First-principles data

compound & space group & system & functional & result \\
\hline
trigonal Ga2Al2AsBi3 & P3m1 & - & PET-OMat-S (machine-learned potential) & lowest ω_opt(Γ) (< 0 if imaginary) 27.46 cm^-1 \\
hexagonal Hf6NiGe2 & P-62m & uniaxial strain ∥ [0001]: +0.5% & PET-OMAD-S (machine-learned potential) & lowest ω_opt(Γ) (< 0 if imaginary) 92.13 cm^-1 \\
monoclinic Ta2NbCN2 & Cm & - & WC & DOS near E_F (about ±0.2 eV) 0.458 states/eV per atom \\
hexagonal YTeF & P-6m2 & - & LAK & atomic volume 21.8 Å3/atom \\
rhombohedral HgGeSb2 & R-3m & in the unit cell of InGeSb2 & optB88-vdW & DOS near E_F (about ±0.2 eV) 0.582 states/eV per atom; mean Fermi velocity ⟨v_F⟩ 9.036 10⁵ m/s \\
monoclinic ordered Hf0.5Ti0.5Se2 & P2/m & biaxially strained by -1% in the (100) plane & optB88-vdW & DOS near E_F (about ±0.2 eV) 0.189 states/eV per atom; energy difference ΔE with respect to the unstrained lattice 2.020 meV per atom; ⟨σ_∥⟩ (tension positive) -1.327 GPa \\
rhombohedral GaAl5N5Sb & R3 & - & PBEsol & elastic stiffness c13 76.20 GPa; elastic stiffness c33 268.3 GPa; elastic stiffness c44 61.40 GPa; ν (Hill average) 0.281; longitudinal wave velocity of the polycrystalline aggregate 7.451 km/s; shear sound speed (polycrystalline) 4.109 km/s \\
CoNi2 & Fmmm & - & WC & DOS near E_F (about ±0.4 eV) 1.186 states/eV per atom; spin polarization P close to the Fermi level -63.70 %; max. atomic spin moment m_s 1.725 μB \\